{"formula": "RbAg4Br7", "sg": "Immm", "xc": "r²SCAN+rVV10", "C_abs/V of a small sphere in water (400–700 nm) [μm²/μm³]": 5.8, "C_abs/V of a small sphere in water (700–1350 nm) [μm²/μm³]": 35}